| crystal | symmetry | theory | remark | result | measured |
|---|---|---|---|---|---|
| AlIn2PSb2 | I-4m2 | PBEsol | - | ΔEf -0.10 eV per atom | - |
| GeSe2 | P6222 | LDA | doubtful: the gap is so narrow that the bands may be crossed or inverted | calculated direct band gap 0.101 eV | GeSe2 (P21/c): band gap 2.5 eV (crystalline) |